Computed values

Formula, Space group, Functional, Modulus of elasticity in shear [GPa], E-modulus [GPa]
Ir4Si3Te, P21/c, r²SCAN, 43, 105